{"compound": "Tm5Ru2O12", "space_group": "C2/m", "method": "r²SCAN", "nearest neighbours (Ru–O) [Å]": 1.92, "nearest neighbours (Tm–O) [Å]": 2.18}